{"compound": "BaAlInPo4", "space_group": "P422", "method": "r²SCAN", "mean electron mass [m_e]": 0.17}
{"compound": "Bi2Si3O9", "space_group": "P63/m", "system": "at 4 gigapascals", "method": "r²SCAN", "mean electron mass [m_e]": 0.96}
{"compound": "BaGa2P2O7", "space_group": "R32", "method": "N12", "remark": "doubtful: the cell's symmetry or starting geometry may have kept it from a lower structure", "mean electron mass [m_e]": 1.86}
{"compound": "KCO2H", "space_group": "Cmcm", "system": "ε_biax = -2% in the (100) plane", "method": "r²SCAN", "mean electron mass [m_e]": 2.34}
{"compound": "C10H15N3O8", "space_group": "P1", "method": "vdW-DF2", "remark": "doubtful", "mean electron mass [m_e]": 5.12}
{"compound": "LiLuCl4", "space_group": "I41/a", "system": "+2.4% biaxial strain in the (100) plane, other dimensions held", "method": "r²SCAN", "mean electron mass [m_e]": 1.99}
{"compound": "Tl2ZnSnSe4", "space_group": "I-42m", "method": "HSE12", "mean electron mass [m_e]": 0.35}
{"compound": "Al8N2AsP3Sb2", "space_group": "C2", "method": "r²SCAN", "remark": "doubtful", "mean electron mass [m_e]": 0.25}
{"compound": "SiSe2", "space_group": "P-3m1", "system": "ε_biax = +1.5% in the (0001) plane", "method": "M06-SX", "mean electron mass [m_e]": 0.31}
{"compound": "C9H8BrNO2", "space_group": "P-1", "system": "at 8 gigapascals", "method": "rVV10", "remark": "doubtful", "mean electron mass [m_e]": 2.91}
{"compound": "B5P2AsSb2", "space_group": "P1", "system": "P1 order with 56% unlike pairs", "method": "GGA-PBEsol", "mean electron mass [m_e]": 0.29}
{"compound": "3C-AlN", "method": "SCAN+rVV10", "mean electron mass [m_e]": 0.37}
{"compound": "BeHgGe2P4", "space_group": "I-4", "method": "GGA-PBEsol", "remark": "doubtful", "mean electron mass [m_e]": 0.27}
{"compound": "Ba2BiTaO6", "space_group": "R-3", "method": "r²SCAN", "remark": "doubtful: the cell's symmetry or starting geometry may have kept it from a lower structure", "mean electron mass [m_e]": 0.51}
{"compound": "CO2-III", "space_group": "Cmce", "system": "+1.2% uniaxial strain along [100]", "method": "HSE06+D3", "mean electron mass [m_e]": 0.71}
{"compound": "GeSb4S7", "space_group": "P-3m1", "system": "(0001) in-plane biaxial strain of +1.5%, no out-of-plane cell relaxation", "method": "HSE", "mean electron mass [m_e]": 0.23}